First-principles data

r²SCAN+rVV10 with HSE06 band edges gives calcium bromide (110) [Pnnm] contacted by nickel disilicide (110) [Fm-3m] (remark: this method failed a lab check: a barrier's change between two metals on one substrate) an electron barrier of 2.31 eV and a hole barrier of 3.58 eV.
r²SCAN+rVV10 with HSE06 band edges gives β-gallia-type gallium oxide (100) covered by palladium(111) an electron barrier of 1.07 eV. Measurements on Pd on Ga2O3 (β) find a Schottky barrier for electrons of 1.27 eV (1.1e+17 carriers per cm³, n-type, e-beam evaporated contact, ideality factor 1.05, I-V).
r²SCAN+rVV10 gives iron palladium (001) [P4/mmm] on InGaAs2(001) [P-4m2] [zincblende (100)] (remark: this method failed a lab check: work of separation) a work of separation of 2.57 J/m².
r²SCAN+rVV10 with HSE06 band edges predicts that Fm-3m KI(110) on R-3c Al2O3(01-12), fit 2 has a valence offset (film less substrate) of 1.55 eV and a conduction offset (film less substrate) of -1.93 eV.
r²SCAN+rVV10 gives I-4 Cu2ZnSnS4(001) on P42/nmc HfO2(001), fit 2 a shortest distance across of 2.00 Å.
r²SCAN+rVV10 gives cesium bromide (100) [Pm-3m] on gallium oxide (100) [C2/m] a work of separation of 0.236 J/m², a shortest distance across of 3.43 Å and an interface dipole of -0.493 eV.
r²SCAN+rVV10 with HSE06 band edges gives the cuprous chromite (11-20) [R-3m]/4H silicon carbide (10-10) interface a valence offset (film less substrate) of -0.0176 eV and a conduction offset (film less substrate) of 0.101 eV.
r²SCAN+rVV10 predicts that lithium(100) [Im-3m] on LaNi2(100) [Fd-3m], coincidence cell 4 has a work of separation of 1.51 J/m², a shortest distance across of 2.43 Å and a contact potential of -0.551 eV.
r²SCAN+rVV10 with HSE06 band edges predicts that single-layer zirconium diselenide on a cobalt(10-10) electrode (remark: this method failed a lab check: a barrier's change between two contacts, against spectra) has an electron barrier of 0.307 eV and a hole barrier of 0.736 eV.
r²SCAN+rVV10 predicts that tellurium dioxide (101) covered by copper(001) has a spacing of 1.89 Å.
r²SCAN+rVV10 gives titanium nitride (100) [Fm-3m] on OsAs2(101) [Pnnm] (remark: this method failed a lab check: work of separation) a work of separation of 1.55 J/m².
DFT (r2SCAN) gives amorphous SiO2/HfO2 with an oxide layer of 75% Zr and 25% C (remark: a learned potential made the glass) a threshold shift of -0.107 V, an added thickness of 2.94 Å and an energy per cation from its crystalline oxide of 0.347 eV.
r²SCAN+rVV10 gives vanadium(110) [Im-3m] on calcium pyroniobate (110) [Fd-3m] (remark: this method failed a lab check: work of separation) a work of separation of 2.24 J/m².
r²SCAN+rVV10 predicts that yttrium orthosilicate (11-1) [C2/c] on alumina(0001) [R-3c] has a work of separation of 1.94 J/m², a shortest distance across of 1.72 Å and an interface dipole of -0.634 eV.
r²SCAN+rVV10 with HSE06 band edges predicts that the TlAgTe(001) [Pnma]/indium phosphide (111)B [F-43m] interface has a valence offset (film less substrate) of 0.00649 eV and a conduction offset (film less substrate) of -0.496 eV.
r²SCAN+rVV10 gives pentatitanium trisilicide (10-11) [P63/mcm] on iron palladium (100) [P4/mmm] a work of separation of 3.70 J/m², a shortest distance across of 2.35 Å and a contact potential of -0.202 eV.